Computed values

Task: estimate the r²SCAN result for the CoNi2W(101) surface (#139).
Answer: work function 4.52 eV

Q: What does r²SCAN give for Ca2FeCr2TiO8 (Pmn21)?
A: The density is 4.71 g/cm³, the energy above competing phases is 67 meV/atom, the cohesive energy is 5.82 eV/atom and the states at Fermi level is 0.09 per eV per atom.

Task: estimate the HSE06 with spin-orbit coupling where it matters, at 300 K result for BaMgSbCl (R-3m).
Answer: density-of-states mass of the holes in HSE06 1.08 mₑ

Task: estimate the r²SCAN result for Cd3Ir2 (#213).
Answer: volume 17.6 Å³ per atom